Calculated properties

| Formula | Space group | Case | Theory | Largest orbital moment on one atom, in size [μB] |
|---|---|---|---|---|
| nickel technetium bromide (NiTcBr6) | P-31m | - | PBEsol+SOC | 0.056 |
| copper zinc tin sulfide (Cu2ZnSnS4) | I-4 | Rh replacing Sn (Rh_Sn), 1 out of 4 | PBEsol+SOC | 0.016 |
| rubidium scandium chromium oxide (RbScCr2O8) | C2/m | neutral Sc vacancy (V_Sc), periodic cell with 48 atoms | HSE06+SOC | 0.001 |